Calculated properties

| compound | case | method | remark | result |
|---|---|---|---|---|
| C₂H₂(ads) → 2 CH(ads) on Ru(0001) with 3.9 preadsorbed O atoms per nm² | 1.02 nm² cell | rev-vdW-DF2 | this method missed its lab check on clean surfaces' barriers | activation barrier from the adsorbed reactant 0.89 eV; reverse activation barrier from the separately adsorbed products 0.86 eV; energy of the transition state less that on the clean surface, both relative to the gas 0.61 eV |
| the reaction Mo(C6H6)* → Mo* + C6H6* on Mo(110) precovered with 4.5 CN per nm² | 1.12 nm² cell | optB88-vdW//rev-vdW-DF2 | the same calculation in rev-vdW-DF2 missed its lab check on clean surfaces' barriers; the layer rearranges into a higher form than its reference, and a lower one may exist; only an estimate, as no saddle converged | activation barrier from the adsorbed reactant 2.43 eV; reverse activation barrier from the separately adsorbed products 1.89 eV |